## SnO2 in I-42d
HSE06 with spin-orbit coupling results
conduction-band density of states mass md* on the n-type side: 0.50 m_e
calculated minimum direct gap minus fundamental gap: 0.00 eV